Simulation summary

compound	symmetry	system	measured	theory	remark	result
In2PS	P-6m2	-	-	r²SCAN	-	bulk modulus 74 GPa
ilmenite-type sodium metaniobate	R-3	-	-	r²SCAN	-	shear modulus 44 GPa; Young's modulus 112 GPa
Mg2As2Te2Se3	P-3m1	temperature: 300	-	Boltzmann equation in r²SCAN+rVV10	-	mean lattice thermal conductivity at 300 K by the Boltzmann equation in r2SCAN 1.52 W/(m K); mean width of the phonons, as a share of their frequency, at 300 K by the Boltzmann equation in r2SCAN 5.12 %; share of the lattice thermal conductivity that is tunnelling between modes at 300 K by the Boltzmann equation in r2SCAN 17.39 %
PbRu2O6	P-31m	-	-	r²SCAN	-	calculated band gap 0.69 eV
NaCaIn2S4	Imma	-	-	r²SCAN	-	shear modulus 29 GPa; Young's modulus 74 GPa
(0001) Sc3B4O surface	P-6m2	-	-	r²SCAN	-	work function 4.17 eV
(310) In4Bi3 surface	I-43d	-	-	r²SCAN+rVV10	-	surface energy 0.50 J/m²
SOF2 (thionyl difluoride)	Cm	(13-1) slab	-	r²SCAN+rVV10	perhaps lowered by a distortion	surface energy 0.13 J/m²
Ga2Si2O7	C2/c	-	-	HSE06	-	calculated least direct gap 5.98 eV; calculated band gap with spin-orbit coupling 5.98 eV
Ti4TaN5	I4/m	-	-	r²SCAN	-	density 7.55 g/cm³; energy above competing phases 46 meV/atom; cohesive energy 6.83 eV/atom; states at Fermi level 0.40 per eV per atom
GeTe2 (germanium ditelluride)	P-3m1	(01-12) slab	-	PBEsol	-	surface energy 0.29 J/m²
LiAgSc2S4	Imma	-	-	r²SCAN+rVV10	-	net moment 0.00 μB per atom
Bi3Mg2Sb3O14	P1	-	-	Meep, on r²SCAN with the gap of HSE06	-	wire-grid extinction ratio at 193 nm 35.4 dB; wire-grid transmittance at 193 nm 21 %
AlSiSe	R-3m	temperature: 300	-	Boltzmann equation in r²SCAN+rVV10	-	mean lattice thermal conductivity at 300 K by the Boltzmann equation in r2SCAN 25.73 W/(m K); lattice thermal conductivity in its worst direction at 300 K by the Boltzmann equation in r2SCAN 2.32 W/(m K); ratio of the lattice thermal conductivity in r2SCAN with dispersion forces at 300 K in the best direction to that in the worst 16.1; mean width of the phonons, as a share of their frequency, in r2SCAN with dispersion forces at 300 K 0.5 %; share of the lattice thermal conductivity that is tunnelling between modes at 300 K by the Boltzmann equation in r2SCAN 0.34 %
Nd2Cd3Zn3Ge3	P-62m	-	-	r²SCAN	4f moments left out	net moment 0.00 μB per atom
MoTe2 (molybdenum(IV) telluride)	R-3m	-	MoTe2 (2H): band gap = 1.0 eV (indirect)	HSE06	-	calculated band gap 1.26 eV
Ni2SiO4	Fd-3m	temperature: 300	-	HSE06	without scattering by spins	lattice thermal conductivity in its best direction at 300 K by the Boltzmann equation in HSE06 25.95 W/(m K); mean lattice thermal conductivity with one isotope of each element at 300 K by the Boltzmann equation in HSE06 26.59 W/(m K); lattice thermal conductivity along a at 300 K by the Boltzmann equation in HSE06 25.95 W/(m K); lattice thermal conductivity along b at 300 K by the Boltzmann equation in HSE06 25.95 W/(m K); lattice thermal conductivity along c at 300 K by the Boltzmann equation in HSE06 25.95 W/(m K)
MgHfTiZnAl4	Pmm2	-	-	r²SCAN	-	shear modulus 78.6 GPa; Young's modulus 188 GPa
Mg2SnTa2O9	Cc	-	-	HSE06	-	net moment 0.00 μB per atom
SrC2 (strontium acetylide)	Cmce	-	-	r²SCAN	-	net moment 0.00 μB per atom
(110) cubic K2Sn2O3 surface	-	-	-	r²SCAN	may be polar	surface energy 0.56 J/m²
TiTaC2	P42/mmc	-	-	r²SCAN	-	net moment 0.00 μB per atom
LiCuMo2N4	R3m	-	-	r²SCAN+rVV10, from the optical spectrum	-	plasma energy of the free electrons 2.93 eV
Pb7Sb2F20	P-1	-	-	r²SCAN+rVV10	-	shear modulus 19 GPa; Young's modulus 51 GPa